Formula, Space group, System, Theory, Remark, Result
amorphous HfO2 surface at a coverage of 6.7 F atoms per nm², -, "Cl atom (in ClMoO2; bonded to Mo) of reacted MoO2Cl2 (split into ClMoO2 (on Hf and O) and Cl (on Hf)), adsorbate coverage of 0.84 per nm²", r²SCAN ΔSCF on r²SCAN+rVV10 geometries, "not checked against measurements; one small patch, and a learned potential made the glass; the surface is metastable, as it has a lower form; other products may be lower", "Cl 2p3/2 BE shift (reference: Cl attached to Mo in MoO2Cl2 vapor) -1.18 eV; Cl 2p3/2 CLS in the initial-state approximation, relative to Cl bonded to Mo in isolated MoO2Cl2 molecules 0.07 eV; core-hole screening part of the Cl 2p3/2 CLS relative to Cl bonded to Mo in an isolated MoO2Cl2 molecule -1.25 eV"
a-Si3N4 with 4.3 NH2/nm² and 4.3 NH/nm², -, "full inhibitor layer of 1,2-ethanedithiol (bound by ethanedithiol + NH2* → C2H5S2* + NH3), 1.16 nm² supercell, coverage of 3.4 molecules/nm²", r²SCAN+rVV10, one patch of a glass that a learned potential made; the slab has a lower form; this layer may not form, largest opening diameter after removal of the most weakly bound molecule 3.9 Å; van der Waals surface coverage 0.87; widest opening diameter 2.4 Å; average height of each molecule's highest atom above the surface 3.2 Å
O interstitial defect in a low-density amorphous InGaZnO4 network (5.24 g cm⁻³), -, "site forming a peroxide O–O dimer in charge state 0, first O bound to In (2.14 Å) and In (2.15 Å), second to Zn (2.04 Å) and In (2.28 Å)", DD-PBE0, "a learned potential made the glass; not checked against measurements, and a related check on crystals missed; one site in one model; includes a lasting rearrangement of the glass", (0/2-) defect level below the bottom of the conduction band 1.74 eV; (0/2-) defect level above the top of the valence band 1.99 eV
gas-phase dissociative ionization e⁻ + Bi(NMe2)3 → Bi(NMe2)2⁺ + NMe2 + 2 e⁻, -, -, PBE0-D3(BJ)//ωB97X-D3(BJ), not checked against measurements, 0 K thermochemical limit for the reaction 7.94 eV
ordered Hf0.5Zr0.5O2, Cmmm, Bi_{Hf} defect, r²SCAN with HSE06 band edges, this method missed its lab check on levels, "zero-phonon line (ZPL) for electron capture at q = +1 3.27 eV; dFC (electron capture, initial charge state +1) 1.14 eV; mean phonon energy Eph for capture of an electron by the +1 charge state 80 meV; lower-bound Huang-Rhys factor for capture of an electron by the defect with charge +1 14.2; classical energy barrier to non-radiative electron capture by the defect in charge state +1 1.00 eV; PL FWHM (300 K, electron capture, initial charge +1) 0.74 eV"
a single Ru adatom on Cu(111) with a quarter monolayer of N, -, -, GGA-PBEsol, "the same calculation in r2SCAN+rVV10 missed its lab check on metal adatoms; the adatom is metastable, as it's lower once it enters or rearranges the surface; the added element's arrangement is assumed", adsorption energy referenced to the isolated gas-phase atom (negative if bound) -7.917 eV
decomposition of surface-bound Si2H6 to surface-bound SiH3SiH2 and H on Mo(110) with 10.7 coadsorbed Si atoms per nm², -, 1.12 nm² surface supercell, r²SCAN+rVV10//rev-vdW-DF2, the same calculation in rev-vdW-DF2 missed its lab check on clean surfaces' barriers, activation energy from the adsorbed reactant 0.11 eV; reverse Ea relative to isolated adsorbed products 1.47 eV; transition-state energy referenced to the vapor-phase reactant -0.29 eV
oxygen-vacancy–fluorine complex near the interface of an amorphous Al2O3 film on amorphous In3GaZn2O8, -, 2.2 Å into the a-Al2O3 from interface 1, HISS, one site in one model; shallow levels aren't counted, most stable charge state over the full EF range of the a-In3GaZn2O8 bandgap 1 e